Computed values

A surface Al atom (bonded to 5 O; 3.2 Å below the surface's top heavy atom; one of 3 alike) of amorphous Al$_{2}$O$_{3}$ with a surface OH density of 7.2 nm⁻² was studied in HSE06 ΔSCF on r2SCAN+rVV10 geometries (remark: one small patch, and a learned potential made the glass; the surface is metastable, as it has a lower form; its calibration, in a metal, may not carry over), where its Al 2p3/2 binding energy (referenced to the vacuum level, calibrated to one measured line) equals 79.81 eV.